First-principles data

Formula & Case & Method & Remark & Result \\
\hline
monoclinic zirconia & Ca substitutional on Zr, total magnetic moment 1 μB for q = -1 and 0 μB for q = -2 & r²SCAN & one charge is never the lowest (negative U); from an extrapolated curve; such values missed their lab check & E(q = -1, R$_{eq}$ of q = -2) − E(q = -1, R$_{eq}$ of q = -1) 0.67 eV; S (q = -1, from the q = -2 geometry) 20 \\
aluminum nitride (AlN) & antisite N on the Al sublattice, total magnetic moment 1 μB for q = -3 and 0 μB for q = -4, metastable configuration at q = -3 & HISS & an unsure charge correction; such values missed their lab check & E(q = -3, R$_{eq}$ of q = -4) − E(q = -3, R$_{eq}$ of q = -3) 1.75 eV; E(q = -4, R$_{eq}$ of q = -3) − E(q = -4, R$_{eq}$ of q = -4) 1.33 eV \\